{"compound": "Cu7Ge", "space_group": "#225", "method": "PET-OMat-S (machine-learned potential)", "bulk modulus K [GPa]": 124}
{"compound": "Mg3Hg3Se2Te4", "space_group": "#156", "method": "DFT (PBEsol)", "bulk modulus K [GPa]": 41}
{"compound": "Pt3Mn4", "space_group": "R3", "system": "at 10 GPa", "method": "DFT (PBEsol)", "remark": "not the ground state; doubtful: the cells may be in different spin or electronic states, so their differences needn't come from the stated change", "average volume per atom [Å³/atom]": 12.3}
{"compound": "Tl2VSCl5", "space_group": "#107", "system": "+1% equibiaxial strain in (001)", "method": "HSE06 hybrid DFT", "a [Å]": 6.956, "cell length c [Å]": 10.01, "ρ_calc [g/cm³]": 4.588, "average nearest-neighbor distance [Å]": 2.530, "shortest center-to-vertex distance in the Cl coordination polyhedron [Å]": 2.301, "longest Cl bond length in the first coordination shell [Å]": 2.536}